First-principles data

Task: estimate the r²SCAN result for PrCuGa [Imm2].
Answer: Pr d-orbital density of states at the Fermi level 0.98 per eV per Pr atom